Calculated properties

ordered In0.25Al0.75P in P-43m, carbon atom occupying an aluminum lattice site, alloy with an ordered atomic arrangement by DD-RSH-CAM (remark: this method missed its lab check) → highest stable charge 1 e, lowest stable charge -1 e
BiSbTe3 in P2/m, magnesium atom occupying a bismuth lattice site, alloy with an ordered atomic arrangement by r²SCAN+rVV10 with HSE06 band edges (remark: this method missed its lab check) → highest stable charge 0.00 e, lowest stable charge -1 e
c-BN, cerium atom occupying a boron lattice site by HSE06 (remark: not checked against measurements) → highest stable charge 1 e, lowest stable charge 0.00 e
Al2SbAs in P-4m2, interstitial Si, an ordered alloy by HSE06 (remark: a further charge may be stable; a lower state may be missing; this method missed its lab check) → highest stable charge 2 e, lowest stable charge 0.00 e
ordered GeSe0.75S0.25 in P-1, cadmium atom occupying a germanium lattice site, chemically ordered alloy, 2i lattice site, coordination shell of 1 S and 2 Se with mean radius 2.53 Å by HSE06 (remark: a charge may not be stable; a further charge may be stable) → highest stable charge 0.00 e, lowest stable charge -2 e
zircon-type ZrSiO4, rhodium atom occupying a zirconium lattice site by HSE06 (remark: the carriers may be the host's own; a charge may not be stable) → highest stable charge 3 e, lowest stable charge -3 e
trigonal LiNbO3, palladium atom occupying a niobium lattice site by DD-RSH-CAM (remark: a further charge may be stable; the carriers may be the host's own; a charge may not be stable) → highest stable charge 5 e